Simulation summary

Calculations on P42/nmc Hf₀.₅Zr₀.₅O₂ containing 3.12% uncompensated V_O per O site (fully relaxed Hf₁₆Zr₁₆O₆₂ supercell, one special quasi-random structure) with HSE06 on r²SCAN+rVV10 geometries (remark: the same calculation in r2SCAN+rVV10 missed its lab check) yield an energy relative to the polar orthorhombic Pca2_1 phase of 44.2 meV per formula unit. With HSE06 on r²SCAN+rVV10 geometries, we obtain for vacancy-compensated antipolar Pbca-HfO₂ (12.5 cation% Gd, 6.25 cation% Ti, 3.12% of O sites vacant) (fully relaxed Hf₂₆Gd₄Ti₂O₆₂ supercell, one special quasi-random structure) (remark: not checked against measurements; the polar phase is strongly distorted) an energy relative to the polar orthorhombic Pca2_1 phase of -9.8 meV per formula unit. With r²SCAN+rVV10, we obtain for tetragonal (P42/nmc) HfO2 with C on 3.12% of the cation sites (stress-free, one quasi-random Hf31CO64 cell) (remark: this method missed its lab check; the tetragonal cell is distorted, and is tetragonal only on average) an energy relative to the polar orthorhombic Pca2_1 phase of 53.9 meV per formula unit. Calculations on cation-anion co-doped m-Hf₀.₅Zr₀.₅O₂ (P21/c), V on 6.25% of cation sites, N on 3.12% of anion sites (fully relaxed Hf₁₅Zr₁₅V₂O₆₂N₂ supercell, one special quasi-random structure) with PBEsol (remark: not checked against measurements) yield an energy relative to the polar orthorhombic Pca2_1 phase of -60.3 meV per formula unit. With HSE06 on r²SCAN+rVV10 geometries, we obtain for Pbca-phase Hf₀.₅Zr₀.₅O₂:Ge (Ge on 6.25% of cation sites) containing uncompensated vacancies on 3.12% of O sites (fully relaxed Hf₁₅Zr₁₅Ge₂O₆₂ supercell, one special quasi-random structure) (remark: not checked against measurements) an energy relative to the polar orthorhombic Pca2_1 phase of -1.7 meV per formula unit. With r²SCAN, we obtain for P42/nmc ZrO₂ containing 3.12% uncompensated V_O per O site (relaxed lattice, Zr₃₂O₆₂ simulation cell) (remark: the same calculation in r2SCAN+rVV10 missed its lab check) an energy relative to the polar orthorhombic Pca2_1 phase of 22.5 meV per formula unit. With r²SCAN, we obtain for P21/c Hf₀.₅Zr₀.₅O₂ co-doped with 12.5% Y and 6.25% Ge on the cation sublattice, charge-compensated by vacancies on 3.12% of O sites (fully relaxed Hf₁₃Zr₁₃Y₄Ge₂O₆₂ supercell, one special quasi-random structure) (remark: not checked against measurements) an energy relative to the polar orthorhombic Pca2_1 phase of -25.0 meV per formula unit. Calculations on Hf₀.₅Zr₀.₅O₂ with the monoclinic P21/c structure and dual cation substitution by Gd (12.5%) and Ta (12.5%) (fully relaxed Hf₁₂Zr₁₂Gd₄Ta₄O₆₄ supercell, one special quasi-random structure) with HSE06 on r²SCAN+rVV10 geometries (remark: not checked against measurements) yield an energy relative to the polar orthorhombic Pca2_1 phase of -39.6 meV per formula unit. Calculations on P21/c Hf₀.₅Zr₀.₅O₂ with 6.25% of the cations replaced by C (fully relaxed Hf₁₅Zr₁₅C₂O₆₄ supercell, one special quasi-random structure) with PBEsol (remark: not checked against measurements) yield an energy relative to the polar orthorhombic Pca2_1 phase of -58.3 meV per formula unit. With PBEsol, we obtain for vacancy-compensated antipolar Pbca-ZrO₂ (12.5 cation% La, 6.25 cation% Si, 3.12% of O sites vacant) (fully relaxed Zr₂₆La₄Si₂O₆₂ supercell, one special quasi-random structure) (remark: not checked against measurements; the polar phase is strongly distorted) an energy relative to the polar orthorhombic Pca2_1 phase of -6.5 meV per formula unit. With HSE06 on r²SCAN+rVV10 geometries, we obtain for Lu,Nb co-doped antipolar orthorhombic Pbca HfO₂ with 3.12% Lu and 3.12% Nb on the cation sites (fully relaxed Hf₃₀LuNbO₆₄ supercell, one special quasi-random structure) (remark: not checked against measurements) an energy relative to the polar orthorhombic Pca2_1 phase of -13.0 meV per formula unit. Calculations on P21/c Hf₀.₅Zr₀.₅O₂ co-doped with 6.25% Y and 3.12% Ce on the cation sublattice, charge-compensated by vacancies on 1.56% of O sites (fully relaxed Zr₁₅Hf₁₄Y₂CeO₆₃ supercell, one special quasi-random structure) with HSE06 on r²SCAN+rVV10 geometries (remark: not checked against measurements) yield an energy relative to the polar orthorhombic Pca2_1 phase of -50.6 meV per formula unit. With PBEsol, we obtain for antipolar orthorhombic (Pbca) HfO2 with Fe on 6.25% of the cation sites and compensating vacancies on 1.56% of the O sites (stress-free, one quasi-random Hf30Fe2O63 cell) (remark: not checked against measurements) an energy relative to the polar orthorhombic Pca2_1 phase of -10.5 meV per formula unit. Calculations on the nonpolar orthorhombic Pbcn polymorph of HfO₂ at cation fractions of 12.5% Sc and 12.5% Ta (fully relaxed Hf₂₄Sc₄Ta₄O₆₄ supercell, one special quasi-random structure) with r²SCAN+rVV10 (remark: not checked against measurements) yield an energy relative to the polar orthorhombic Pca2_1 phase of 36.7 meV per formula unit. With PBEsol, we obtain for tetragonal (P42/nmc) Hf0.5Zr0.5O2 with Yb on 6.25% of the cation sites and compensating vacancies on 1.56% of the O sites (stress-free, one quasi-random Hf15Zr15Yb2O63 cell) (remark: the same calculation in r2SCAN+rVV10 missed its lab check) an energy relative to the polar orthorhombic Pca2_1 phase of 20.5 meV per formula unit. Calculations on P21/c ZrO₂ with 6.25% of the cations replaced by Te (fully relaxed Zr₃₀Te₂O₆₄ supercell, one special quasi-random structure) with r²SCAN (remark: not checked against measurements) yield an energy relative to the polar orthorhombic Pca2_1 phase of -51.9 meV per formula unit.